formula; system; theory; remark; change in vacuum level on adsorption (after minus before) [eV]
hydroxylated α-cristobalite SiO2(101) (single silanols, 4.9 OH/nm²); intact adsorbed GaMe3, adsorbed at an areal density of 0.61/nm²; r²SCAN on r²SCAN+rVV10 geometries; -; -0.01
clean α-Al2O3(0001); intact adsorbed CF3COOH, adsorbed at an areal density of 0.73/nm²; r²SCAN on r²SCAN+rVV10 geometries; "at best metastable, as a reacted form is lower; a bond of the surface opens"; 0.63